formula & system & theory & remark & isotropic HFC a_iso for cobalt-59 [MHz] & ⁵⁹Co dipolar hyperfine term A_dip (A∥ = A_iso + 2A_dip) [MHz] \\
\hline
zinc-blende BN & Co at the B position (Co_B), charge -1, spin 3/2, about Td symmetry, nucleus: Co with 4 N at 1.82 Å, part of the defect and with the most spin & HSE06 & transition-metal guests' couplings missed their lab check; the orbital term is left out, and may be large & -94.6 & 0.00 \\